DFT results

- Pb3Ti2O7 in Pmmn: r2SCAN+rVV10 formation enthalpy -2.35 eV/atom
- Hf2PdH2 in I4/mmm, compare: mixture: PBEsol against the same mixture PBEsol decomposition energy ΔE_decomp (compound minus competing-phase mixture) 26 meV/atom
- palladium(II) oxychloride in I41/amd, (110)-oriented surface, alternative slab cut: r2SCAN+rVV10 (remark: may be polar) specific surface energy 1.10 J/m2
- LiSrSb in P-62m: LDA formation enthalpy -1.01 eV/atom